PdSnSe4 [P2/m] by rev-vdW-DF2 -> average Sn-site bond length (6 nearest neighbors) 2.742 Å
PtSnSe4 [P2/m] by r2SCAN+D3(BJ) -> average Sn-site bond length (6 nearest neighbors) 2.695 Å
Sn4SSeTe2 [C2/m] by DFT (LDA) -> average Sn-site bond length (6 nearest neighbors) 3.002 Å
Sn2HfGeO8 [P2/m] by DFT-PBE -> average Sn-site bond length (6 nearest neighbors) 2.086 Å
ordered SnS0.4Se0.6 [C2/m] by DFT (r2SCAN) -> average Sn-site bond length (6 nearest neighbors) 2.968 Å